Calculated properties

r²SCAN+rVV10 predicts that the reaction C2H5O* → C2H5* + O* at a full inhibitor layer of ethanol (bound by EtOH → C2H5O* + ½ H2; 5.9 per nm²) on bare molybdenum(110) (slab cell with a surface area of 1.54 nm²) (remark: this method missed its lab check on layers' densities and losses; the products may lie far above their lowest places; the reference surface relaxed to a lower form) has a ΔE_rxn to the adsorbed products of -0.83 eV.

optB88-vdW//r²SCAN+rVV10 predicts that the reaction Ru(dmbd)(CO)3 → RuC9H10O3* (in which its C bonds to the surface's O; Ru(dmbd)(CO)3 = tricarbonyl(2,3-dimethylbutadiene)ruthenium) on amorphous InGaZnO4 with 6.9 OH/nm² (slab cell with a surface area of 1.16 nm²) (remark: not checked against measurements; one patch of a glass that a learned potential made; the slab has a lower form) has a ΔE, separated reactants → adsorbed products of -0.64 eV.

optB88-vdW//r²SCAN+rVV10 predicts that the reaction aniline → NHPh* + H* (by N-H scission) on bare Si-Co-Si-terminated CoSi2(111) surface (slab cell with a surface area of 1.10 nm²) (remark: not checked against measurements) has a reaction energy from the separated reactants to the adsorbed products, with the surface annealed of -1.45 eV.

optB88-vdW//r²SCAN+rVV10 gives the reaction Ru(tmm)(CO)3 → C7H5O3Ru* + H* (by C-H scission; Ru(tmm)(CO)3 = tricarbonyl(trimethylenemethane)ruthenium) at a full inhibitor layer of 3-hexyne (bound by hexyne → C6H9* + ½ H2; 3.0 per nm²) on bare platinum(111) (slab cell with a surface area of 1.67 nm²) (remark: not checked against measurements) a ΔE, separated reactants → adsorbed products of 1.66 eV.

rev-vdW-DF2//r²SCAN+rVV10 predicts that the reaction Mo(NtBu)2(NMe2)2 → Mo(NtBu)2(NMe2)* + NMe2* (Mo(NtBu)2(NMe2)2 = bis(tert-butylimido)bis(dimethylamido)molybdenum) on bare cobalt(0001) (slab cell with a surface area of 1.47 nm²) (remark: not checked against measurements) has a ΔE, separated reactants → adsorbed products of -3.06 eV.

r²SCAN+rVV10 predicts that the reaction Ru(EtCp)2 → C14H17Ru* + H* (by C-H scission; Ru(EtCp)2 = bis(ethylcyclopentadienyl)ruthenium) at a full inhibitor layer of butylphosphonic acid (bound by BuPO3H2 + OH* → PC4H10O3* + H2O; 3.8 per nm²), less one molecule per cell, on Ru(0001) surface covered by disordered RuO2 with 3.8 OH/nm² (Ru native-oxide model) (slab cell with a surface area of 1.57 nm²) (remark: not checked against measurements; its electronic state is in doubt; one patch of a glass that a learned potential made; the reference layer relaxed to a lower form) has a ΔE, separated reactants → adsorbed products of 0.69 eV.

optB88-vdW//r²SCAN+rVV10 gives the reaction Ru(EtCp)2 → C14H17Ru* + H* (by C-H scission; Ru(EtCp)2 = bis(ethylcyclopentadienyl)ruthenium) at a full inhibitor layer of 1,2,4-triazole (bound by triazole → C2H2N3* + ½ H2; 5.4 per nm²), less one molecule per cell, on bare copper(111) (slab cell with a surface area of 1.48 nm²) (remark: not checked against measurements; the inhibitors move aside, over an unknown barrier) a ΔE, separated reactants → adsorbed products of 0.85 eV.

r²SCAN+rVV10 gives the reaction Si-H* + Hf(NEtMe)4 → Si-Hf(NEtMe)3* + HNEtMe (Hf(NEtMe)4 = tetrakis(ethylmethylamido)hafnium) on Si(100)-2×1 fully covered by H–Si–Si–OH dimers with the same orientation along the row (slab cell with a surface area of 1.18 nm²) (remark: not checked against measurements) a ΔE, separated reactants → adsorbed products of -0.56 eV, a net reaction energy with reactants and products at infinite separation of -0.21 eV and a reaction energy for desorption of the gaseous product of 0.35 eV.

ωB97M-V//r²SCAN+rVV10 predicts that the reaction Ru(tmm)(CO)3 → Ru(tmm)(CO)2* + CO (Ru(tmm)(CO)3 = tricarbonyl(trimethylenemethane)ruthenium) at a full inhibitor layer of butylphosphonic acid (bound by BuPO3H2 + OH* → PC4H10O3* + H2O; 4.7 per nm²), less one molecule per cell, on amorphous Ta2O5 with 4.7 OH/nm² (slab cell with a surface area of 1.27 nm²) (remark: not checked against measurements; a surface atom is drawn up, over an unknown barrier; one patch of a glass that a learned potential made; the reference layer relaxed to a lower form; the slab has a lower form) has a net reaction energy with reactants and products at infinite separation of 2.24 eV.

rev-vdW-DF2//r²SCAN+rVV10 gives the reaction [C4H9S]* + AlHMe2 → Me* + [C4H9S]AlHMe (AlHMe2 = hydridodimethylaluminium) at a full inhibitor layer of butanethiol (bound by BuSH → C4H9S* + ½ H2; 5.6 per nm²), less one molecule per cell, on TiN (100), bare (slab cell with a surface area of 1.78 nm²) (remark: not checked against measurements; other bonds change too; the reference layer relaxed to a lower form) a net reaction energy with reactants and products at infinite separation of 0.90 eV.

HSE06-D3(BJ)//r²SCAN+rVV10 predicts that the reaction O-H* + Ru(EtCp)2 → O-Ru(EtCp)* + EtCpH (Ru(EtCp)2 = bis(ethylcyclopentadienyl)ruthenium) at a full inhibitor layer of ethanol (bound by EtOH + OH* → C2H5O* + H2O; 3.4 per nm²), less one molecule per cell, on a-MoO3 with 4.1 OH/nm² (Mo native oxide model) (slab cell with a surface area of 1.46 nm²) (remark: not checked against measurements; a structure isn't fully relaxed; one patch of a glass that a learned potential made) has a net reaction energy with reactants and products at infinite separation of 1.14 eV.

optB88-vdW//r²SCAN+rVV10 predicts that the reaction [C5H7O2]* + HfCp2Me2 → Me* + [C5H7O2]Hf(C5H5)2Me* (HfCp2Me2 = bis(cyclopentadienyl)dimethylhafnium) at a full inhibitor layer of acetylacetone (enol) (bound by Hacac → C5H7O2* + ½ H2; 2.5 per nm²), less one molecule per cell, on bare ruthenium(0001) (slab cell with a surface area of 1.57 nm²) (remark: not checked against measurements) has a ΔE, separated reactants → adsorbed products of -1.58 eV.

rev-vdW-DF2//r²SCAN+rVV10 predicts that the reaction N-H* + Hf(MeCp)2Me(OMe) → N-Hf(MeCp)2Me* + MeOH (Hf(MeCp)2Me(OMe) = methoxo(methyl)bis(methylcyclopentadienyl)hafnium) on amorphous Si3N4 functionalized with fluorine at 4.3 atoms/nm² and NH at 4.3 groups/nm² (slab cell with a surface area of 1.16 nm²) (remark: not checked against measurements; its edge-sharing tetrahedra may be unusually reactive; one patch of a glass that a learned potential made; the slab has a lower form) has a ΔE, separated reactants → adsorbed products of -0.40 eV, a net reaction energy with reactants and products at infinite separation of 0.12 eV and a reaction energy for desorption of the gaseous product of 0.52 eV.

HSE06-D3(BJ)//r²SCAN+rVV10 gives the reaction Ru(EtCp)* + H2 → RuH* + EtCpH on amorphous WO3 with 4.1 OH per nm² (a model of tungsten's native oxide), carrying the product of O-H* + Ru(EtCp)(NC4H4) → O-Ru(EtCp)* + pyrrole (1.46 nm² cell) (remark: not checked against measurements; a structure isn't fully relaxed; one patch of a glass that a learned potential made; the reference surface relaxed to a lower form) a net reaction energy with reactants and products at infinite separation of 3.56 eV and a reaction energy for desorption of the gaseous product of 3.32 eV.

optB88-vdW//r²SCAN+rVV10 gives the reaction Mo(cht)(CO)2* + H2 → Mo(cht)(CO)2(H2) (which leaves the surface) on amorphous HfO2 with 6.7 OH per nm², carrying the product of Mo(cht)(CO)3 → Mo(cht)(CO)2* + CO (1.19 nm² cell) (remark: not checked against measurements; one patch of a glass that a learned potential made; the precursor's own reaction is doubtful; the reference surface relaxed to a lower form; the surface rearranged as it relaxed) a ΔE, separated reactants → adsorbed products of 0.10 eV, a net reaction energy with reactants and products at infinite separation of 1.23 eV and a reaction energy for desorption of the gaseous product of 1.13 eV.

rev-vdW-DF2//r²SCAN+rVV10 predicts that the reaction O-H* + Ru(tmm)(CO)3 → O-Ru(CO)3(tmm·H)* (Ru(tmm)(CO)3 = tricarbonyl(trimethylenemethane)ruthenium) at a full inhibitor layer of butanethiol (bound by BuSH + OH* → C4H9S* + H2O; 5.7 per nm²), less one molecule per cell, on Co native oxide surface model: wurtzite CoO(0001), 5.7 OH/nm², all bridging (slab cell with a surface area of 1.40 nm²) (remark: not checked against measurements; other bonds change too; this method nearly closes the oxide's gap) has a ΔE, separated reactants → adsorbed products of 1.37 eV.

ωB97M-V//r²SCAN+rVV10 gives the reaction HfCl4 → HfCl3* + Cl* at a full inhibitor layer of aniline (bound by aniline + OH* → C6H6N* + H2O; 3.3 per nm²) on hydroxylated hexagonal La2O3(0001), with 10.0 OH per nm² (1.20 nm² cell) (remark: not checked against measurements; a surface atom is drawn up, over an unknown barrier; other bonds change too; the slab has a lower form; the surface has many forms, and lower ones may exist) a ΔE, separated reactants → adsorbed products of -1.24 eV.

rev-vdW-DF2//r²SCAN+rVV10 predicts that the reaction Ru(chd)(CO)2* + H2 → RuH(CO)2(chd·H)* (and then RuC8H10O2 leaves to the gas) on amorphous Al2O3 with 7.2 OH/nm² after Ru(chd)(CO)3 → Ru(chd)(CO)2* + CO (slab cell with a surface area of 1.11 nm²) (remark: not checked against measurements; one patch of a glass that a learned potential made; the path runs on past a lower product; the slab has a lower form) has a ΔE, separated reactants → adsorbed products of 0.53 eV, a net reaction energy with reactants and products at infinite separation of 1.40 eV and a reaction energy for desorption of the gaseous product of 0.87 eV.

rev-vdW-DF2//r²SCAN+rVV10 predicts that the reaction Cl* + Hf(MeCp)2Me(OMe) → Me* + Hf(MeCp)2Cl(OMe) (Hf(MeCp)2Me(OMe) = methoxo(methyl)bis(methylcyclopentadienyl)hafnium) on SiO2(101) (α-cristobalite, 4.9 surface Cl/nm²) (slab cell with a surface area of 1.63 nm²) (remark: not checked against measurements) has a ΔE, separated reactants → adsorbed products of -1.75 eV, a net reaction energy with reactants and products at infinite separation of -1.27 eV and a reaction energy for desorption of the gaseous product of 0.48 eV.

rev-vdW-DF2//r²SCAN+rVV10 predicts that the reaction Ru(tmm)(CO)3 → Ru(tmm)(CO)2* + CO (Ru(tmm)(CO)3 = tricarbonyl(trimethylenemethane)ruthenium) on 4H-SiC(0001) surface with each outermost Si atom capped by a single H (slab cell with a surface area of 0.98 nm²) (remark: not checked against measurements; on the hexagonally stacked one of this polytype's two terraces) has a ΔE, separated reactants → adsorbed products of 1.04 eV, a net reaction energy with reactants and products at infinite separation of 1.18 eV and a reaction energy for desorption of the gaseous product of 0.14 eV.

r²SCAN+rVV10 predicts that the reaction Si3H8 → SiH(SiH3)2* + H* on clean p(2×2)-reconstructed Ge(100) surface with asymmetric dimers (slab cell with a surface area of 1.28 nm²) (remark: not checked against measurements) has a ΔE, separated reactants → adsorbed products of -2.07 eV.

optB88-vdW//r²SCAN+rVV10 predicts that the reaction MoCp2H2 → C10H11Mo* + H* (by C-H scission; MoCp2H2 = bis(cyclopentadienyl)dihydridomolybdenum) at a full inhibitor layer of butanethiol (bound by BuSH → C4H9S* + ½ H2; 6.1 per nm²), less one molecule per cell, on bare W(110) (1.48 nm² cell) (remark: not checked against measurements; the inhibitors move aside, over an unknown barrier; the reference layer relaxed to a lower form) has a ΔE, separated reactants → adsorbed products of 0.17 eV.

optB88-vdW//r²SCAN+rVV10 predicts that the reaction Ru(EtCp)(dmpd) → C14H19Ru* + H* (by C-H scission, with the H going to the surface's N; Ru(EtCp)(dmpd) = (2,4-dimethylpentadienyl)(ethylcyclopentadienyl)ruthenium) on bare cubic TaN(100), distorted (1.54 nm² cell) (remark: not checked against measurements; a structure isn't fully relaxed; its electronic state is in doubt; the ideal slab's distortion is peculiar to this cell) has a reaction energy from the separated reactants to the adsorbed products, with the surface annealed of -2.14 eV.

optB88-vdW//r²SCAN+rVV10 gives the reaction Ge-H* + Si3H8 → Ge-SiH3* + SiH3(SiH3) on Si0.5Ge0.5(100)-(2×1), with one H on each dimer atom (1.22 nm² cell) (remark: not checked against measurements; one random arrangement of the alloy) a ΔE, separated reactants → adsorbed products of -0.75 eV, a net reaction energy with reactants and products at infinite separation of -0.43 eV and a reaction energy for desorption of the gaseous product of 0.32 eV.